Calculated properties

PBEsol run on HfPt3B (space group Pm-3m) finished: density of states within about 0.2 eV of the Fermi energy = 0.768 states/eV per atom
MS-PBEl run on Ge3C5 (space group No. 1) finished: calculated band gap = 0.00 eV
LDA run on BaInO6I (space group P312) (remark: doubtful) finished: hole eff. mass (directional harmonic avg.) = 5.492 m_e
HSE06 run on ordered Sr0.5Ca1.5Ag3Ga (space group No. 160) finished: atomic volume = 22.7 Å^3/atom